crystal & space group & functional & remark & electron effective mass [m0] \\
\hline
BaRhO6I & P312 & DFT (PBEsol) & doubtful: two programs disagree under PBEsol & 1.50 \\